DFT results

According to r2SCANh, K2Mg(TeO3)2 (R-3m) has a calculated Eg^dir of 5.10 eV, a calculated band-gap energy (incl. SOC) of 5.08 eV and a density of 4.13 g/cm³.

At the HSE06 level, TiAs2O7 (C2) shows a calculated Eg^dir of 4.93 eV.

At the HSE06 level, Rb2Pd3S4 (Fmmm) shows a calculated Eg^dir of 2.33 eV.

According to r2SCAN+rVV10, CsRaSb (Pnma) has a calculated Eg^dir of 1.31 eV.